{"compound": "Rh(111) surface alloy with 25 at.% Zr in the outermost layer", "method": "PBEsol", "remark": "the added element's arrangement is assumed", "εd (surface-layer Rh, EF = 0) [eV]": -1.83, "εd (surface-layer Zr, EF = 0) [eV]": 0.99}
{"compound": "epitaxial two-monolayer Rh film constrained to the in-plane lattice of its Ir(111) substrate", "method": "PBEsol", "remark": "the added element's arrangement is assumed", "εd (surface-layer Rh, EF = 0) [eV]": -1.76}